Within r2SCAN meta-GGA, spinel CdY2S4 (at 1.5 GPa) (remark: without LO-TO splitting) is found to have a highest zone-center phonon frequency of 346 cm⁻¹.